PBEsol0 predicts that C<sub>9</sub>H<sub>4</sub>ClN<sub>3</sub>S<sub>2</sub> [P2<sub>1</sub>/c] has a theoretical lowest direct band-gap energy E<sub>dir</sub> of 3.289 eV.
revM11 predicts that CsGeBr<sub>3</sub> [P4/mmm] has an optical absorption threshold at 10 per micron of 6.011 eV, an optical reflectivity at a wavelength of 589 nm of 10.21 %, a RI at 589 nm of 1.939, an optical constant k at λ = 589 nm of 0.000, a RI at 193 nm of 2.710 and an optical constant k at λ = 193 nm of 0.528.
MN12-SX gives Be<sub>2</sub>Zn<sub>3</sub>Se<sub>5</sub> [R3m] a theoretical lowest direct band-gap energy E<sub>dir</sub> of 2.975 eV.
DFT (PBEsol) gives Au<sub>8</sub>Al [C2/m] a V/N of 17 Å3/atom.